crystal & symmetry & case & functional & remark & enthalpy of dissolution of the solute from its elemental form [eV] \\
\hline
AlB2-type manganese diboride & - & dilute Ti$_{\mathrm{Mn}}$ & DFT (r2SCAN) & with a chemical potential of -0.86 eV for the replaced atom & -2.44 \\
3R-niobium(IV) selenide & R3m & single silicon impurity atom & r2SCAN+rVV10 & it replaces Nb; with a chemical potential of -2.66 eV for the replaced atom & 0.77 \\
orthorhombic TiNiSi & - & single manganese impurity atom & DFT (r2SCAN) & it replaces Ti; with a chemical potential of -1.6 eV for the replaced atom & -0.18 \\
413 MAX phase AlTi$_4$N$_3$ & - & single cobalt impurity atom & DFT (r2SCAN) & it replaces Al; with a chemical potential of -0.69 eV for the replaced atom & 0.87 \\
tetragonal La$_3$In$_4$Ge & I4/mcm & single arsenic impurity atom & DFT (r2SCAN) & it replaces Ge; with a chemical potential of -0.89 eV for the replaced atom & -2.44 \\
rhombohedral Eu$_2$Mn$_5$Al$_{12}$ & R$\bar{3}$m & single rhodium impurity atom & DFT (r2SCAN) & it replaces Mn; with a chemical potential of -0.49 eV for the replaced atom & -2.36 \\
cubic ZrTi$_7$N$_8$ & Fm$\bar{3}$m & single copper impurity atom & DFT (r2SCAN) & it replaces Zr; with a chemical potential of -2.88 eV for the replaced atom & 1.16 \\
tetragonal ScHf$_4$N$_5$ & I4/m & dilute O$_{\mathrm{N}}$ & DFT (r2SCAN) & with a chemical potential of -3.46 eV for the replaced atom & -4.72 \\